We ran PBE on an isolated sheet of vanadium diselenide (+2.4% in-plane biaxial strain) (remark: not the ground state) and found that its electron work function is 5.09 eV.

When Mo12Pt2AgAl (P2/m) (-2% biaxial strain in the (010) plane) is calculated with EAM (force field), the atomic volume is 15.8 A^3/atom.